Simulation summary

Formula	Symmetry	System	Functional	Result
Mg2ZnO3	P-6m2	+2% biaxial strain in the (0001) plane	PET-OMAD-S (machine-learned potential)	volume 11.4 Å^3/atom
In₂Al₃P₅	#119	-	GFN1-xTB (tight binding)	G_VRH 29.88 GPa; E_VRH 78.53 GPa; elastic stiffness coefficient c11 115.8 GPa; elastic stiffness coefficient c12 39.07 GPa; elastic stiffness coefficient c13 57.85 GPa; elastic stiffness coefficient c33 92.20 GPa